Simulation summary

cubic BaTiO3 [No. 221] / r2SCAN meta-GGA (remark: has imaginary modes) / most negative phonon frequency -226 cm^-1 / highest lattice vibrational frequency 749 cm^-1 / frequency of the highest longitudinal optical (LO) mode at the Γ point 662 cm^-1